DFT results

transformation of W(O)2(OH)(NHW(O)2(OH)) into W(O)2(OH)(OP(O)(OH)2) by aqueous H3PO4 with release of W(O)2(OH)(NH2), purely implicit solvation in pure water, undissociated molecules at 1 M by LC-ωPBE-D3(BJ)/SMD//B3LYP-D4 (remark: checked against only a few measurements) => free energy of reaction ΔGr (T = 25 °C) -42.0 kJ mol⁻¹